Simulation summary

| Crystal | Symmetry | Theory | Remark | Magnetic moment [Bohr magnetons per atom] |
|---|---|---|---|---|
| NH4CrCl3 | P21/c | r2SCAN+rVV10 | - | 0.00 |
| Ti$_{10}$FeSb$_{5}$ | I422 | DFT-r2SCAN | - | 0.00 |
| α-tin tungstate | - | HSEsol | - | 0.00 |
| Co$_{2}$NbSi | Fm$\bar{3}$m | DFT-r2SCAN | - | 0.73 |
| AuGeN | R$\bar{3}$m | DFT-r2SCAN | - | 0.00 |
| MgMn4Ge3 | P-31m | DFT-r2SCAN | the magnetic order is undecided | 1.77 |
| UTi | Pmma | DFT-PBEsol | - | 0.00 |
| BiGa$_{3}$O$_{6}$ | C2/c | DFT-r2SCAN | - | 0.00 |
| Ti$_{4}$CrGa$_{3}$ | I4/mcm | DFT-r2SCAN | - | 0.38 |
| BeGa2Te2 | Ibam | r2SCAN+rVV10 | - | 0.00 |
| Cu$_{3}$HgS$_{8}$ | R$\bar{3}$ | r2SCAN+rVV10 | - | 0.00 |
| InCr2W2O3F9 | R32 | r2SCANh | - | 0.00 |
| Ni$_{3}$ScO$_{6}$ | R$\bar{3}$ | DFT-r2SCAN | the magnetic order is undecided | 0.00 |
| PdNbO$_{4}$ | I4/mcm | DFT-r2SCAN | - | 0.00 |
| Y$_{2}$BiNiO$_{6}$ | P1 | r2SCAN+U+rVV10 | - | 0.00 |
| SrRh$_{2}$Ge$_{4}$ | C2/m | DFT-r2SCAN | - | 0.00 |